Simulation summary

Compound, System, Theory, Remark, Thermodynamically stable charge state with EF at the valence band maximum of amorphous Al2O3 [e], Defect charge state with the Fermi level at the conduction band edge of amorphous Al2O3 [e]
oxygen vacancy near the a-Al2O3/a-SiO2 interface, "a-SiO2 side, 1.7 Å from interface 1, site with 2 Si nearest neighbors", HSE06, one site in one model; shallow levels aren't counted, 2, 0.00